| Formula | Symmetry | Method | Remark | Top optical phonon [cm-1] |
|---|---|---|---|---|
| Ge3SSe5 | P3m1 | r2SCAN+rVV10 | without LO-TO splitting | 357 |
| TaMo3Se7Te | P3m1 | rVV10 | without LO-TO splitting | 319 |